DFT results

| formula | symmetry | case | theory | remark | log10 permeability in atoms/(m·s) at 100 °C | log10 permeability in atoms/(m·s) at 400 °C | log10 permeability in atoms/(m·s) at 800 °C |
|---|---|---|---|---|---|---|---|
| Al₂Au | Fm-3m | migration of the Br interstitial, HBr/H₂ atmosphere at 1 bar per gas, treated as a dilute solid solution with no compound precipitation | r²SCAN + harmonic transition-state theory | not checked against measurements; the lowest interstitial has a host atom off its site, which may take a high barrier to reach; in the undisturbed crystal it would dissolve less, bind to vacancies much more strongly and perhaps move faster; the barrier differs much at the rougher settings that chose the path; reaching this path from the most stable site may cost more | -40.7 | -14.9 | -2.8 |
| Ni2Si | Pnma | He migration by the interstitial mechanism, in the fastest direction, along [010], under 1 bar of He, as if the solution stayed dilute and no compound formed | RPBE + harmonic transition-state theory on rescaled r²SCAN geometries and vibrations | not checked against measurements; an unconverged hop may be higher | -51.6 | -21.5 | -7.4 |